Calculated properties

AlRe2 [I4/mmm], 0.2 at% Al above stoichiometry | RPBE + dilute-defect thermodynamics (remark: the same calculation in r2SCAN missed its lab check on diffusion in compounds) | apparent c-axis diffusion activation energy at 300 °C, Re antisite–vacancy complex mechanism, formation plus migration 10.28 eV